formula; symmetry; theory; remark; result
trigonal InGa3Te4; P3m1; PBE+D3(BJ); doubtful: the gap is so narrow that the bands may be crossed or inverted; theoretical smallest direct gap 0.380 eV
monoclinic Ge2Bi2Se5; Cm; r2SCAN; -; "density 6.275 g/cm³; mean distance to the nearest neighbour 2.649 Å; lattice constant a 12.95 Å; lattice constant b 5.792 Å; lattice constant c 9.103 Å; β of the conventional cell 132.0 °"